RPBE//rev-vdW-DF2 run on surface reaction Ir(CH2CHCH2)3_ads → Ir(CH2CHCH2)2_ads + CH2CHCH2_ads over Ir(100) (remark: this method puts whole depositions too far uphill) finished: ΔE_rxn (species adsorbed separately) = -3.19 eV
r2SCAN+rVV10//rev-vdW-DF2 run on bond-breaking step HCHO* → HCO* + hydrogen adatom on ruthenium (0001) with a preadsorbed CH2CHCHCH2 density of 2.0 nm⁻², slab cell with a surface area of 1.02 nm² (remark: not checked against measurements; an adsorbed state may be short-lived) finished: ΔE_rxn (species adsorbed separately) = -0.33 eV